crystal, space group, functional, remark, magnetic moment per atom [μB per atom]
Ga4SnO7, Pmn21, DFT-r2SCAN, -, 0.0
monoclinic Sn3CaNaGeAs4, "Pm, monoclinic", r2SCAN+rVV10, -, 0.0
tetragonal Bi4MnMg3La4, "P-42m, tetragonal", r2SCAN+rVV10, the magnetic order is undecided, 0.2
cubic HfY7N8, "Fm-3m, cubic", DFT-r2SCAN, -, 0.0